Simulation summary

- HfO2: monoclinic HfO2 with 1 Ag, 2 N and 1 H added, and 3 O removed, structure 4b2573: PBEsol energy from the start 0.04 eV
- CsNaTe [P4/nmm]: DFT-HSE06 computed least direct gap 2.99 eV